We ran DFT-r2SCAN on SiGe [P63/mmc] and found that its formation energy per atom is 0.5 eV/atom.
We ran SCAN on rhombohedral AuCoSe<sub>2</sub> [R3m, rhombohedral] (remark: doubtful: it includes the strain energy of another functional's geometry) and found that its formation energy per atom is 0.1 eV/atom.